## Heusler Rh2MnGe in Fm-3m, No. 225, (110) face, terminated by Rh2MnGe over Rh2MnGe
r²SCAN results
WF: 4.68 eV

## NdSeF in P4/nmm, (101) surface, ending in Nd over F
r²SCAN results
outward displacement of the outermost Nd atoms relative to the slab centre: -0.26 Å

## cubic Ni2Sc2O7 in Fd-3m, No. 227
r2SCAN with HSE06 band edges results
remark: only lower bounds
p-type Fermi-level pinning energy relative to the valence band maximum: 0.49 eV
n-type doping limit below the CBM: -0.82 eV

## cubic lithium aluminum nitride in Ia-3, No. 206, antisite aluminum on the nitrogen sublattice (AlN), 24d site (0.22, 0, 0.25)
HSE results
remark: further charges may be stable
charge-state transition level (2-/-) referenced to the VBM: 4.00 eV
charge-state transition level (2-/-) under the CBM: 0.15 eV